DFT results

When attack by OH⁻(aq) on the SiON model cluster Si(OSiH3)2(NH2)-NHSiH3 with rupture of the Si–N bond (3 further explicit waters, etchant at 1 mol/L, associative path) is calculated with ωB97M-V/SMD//B3LYP-D4 (remark: this method missed its lab check; probably overstates the barrier, as another protonated group would leave first; ωB97M-V's Si-N barriers are far below those from measured etch rates), the Gibbs energy barrier at 25 °C (largest rise from the reactants or any minimum reached first, even off the path) is 56.3 kJ/mol and the log10 of the Eyring rate per bond in s⁻¹ (25 °C, 1 mol/L of etchant) is 2.9.

When the aqueous cleavage of the Si-Si bond of SiH2(OH)-SiH2CH3 (a cluster model of carbon-doped silicon) by OH⁻ (3 further explicit waters, etchant at 1 mol/L, associative path) is calculated with PBE0-D3(BJ)/SMD//B3LYP-D4 (remark: this method missed its lab check), the Gibbs energy barrier at 25 °C (largest rise from the reactants or any minimum reached first) is 67.8 kJ/mol and the log10 of the Eyring rate per bond in s⁻¹ (25 °C, 1 mol/L of etchant) is 0.9.

We ran r2SCAN-D4/SMD//B3LYP-D4 on the cleavage of the Y–O bond by H3PO4 in water for the Y(OH)F(H2O)-OY(OH)2(H2O) cluster model of Y2O3 (3 further explicit waters, etchant at 1 mol/L, an alternative to the lowest path found, a path on which the metal first binds the new group) (remark: this method missed its lab check; rough, as a constrained structure stands in for a saddle; the metal has fewer neighbors than in many solids, so may react far more easily than its film; the metal may hold too few waters; ωB97M-V's barriers on metals are below measured ones; forms with a further bridge, which can be much lower, were left out) and found that its Gibbs energy barrier at 25 °C (largest rise from the reactants or any minimum reached first) is 33.8 kJ/mol.

When the wet-etch step in which aqueous H2O2 breaks the Ga-O bond of the Ga2O3 cluster model Ga(OH)F(H2O)-OGa(OH)2(H2O) while keeping its own O-O bond (3 further explicit waters, etchant at 1 mol/L, an alternative to the lowest path found, a path on which the metal first binds the new group) is calculated with LC-ωPBE-D3(BJ)/SMD//B3LYP-D4 (remark: this method missed its lab check; the metal has fewer neighbors than in many solids, so may react far more easily than its film; the metal may hold too few waters; ωB97M-V's barriers on metals are below measured ones; forms with a further bridge, which can be much lower, were left out), the Gibbs energy barrier at 25 °C (largest rise from the reactants or any minimum reached first) is 43.2 kJ/mol.